Calculated properties

| formula | symmetry | theory | mean atomic volume [Å³ per atom] |
|---|---|---|---|
| Ti3Cu2Ga | P4/mmm | PET-OMat-S (machine-learned potential) | 14.8 |
| InBiO4 | Cmmm | MACE-MPA-0 (machine-learned potential) | 14.1 |
| Ca3Ag2 | P4/mbm | PBEsol | 27.7 |
| Ba3Mg2 | P4/mmm | PET-OMAD-S (machine-learned potential) | 43.1 |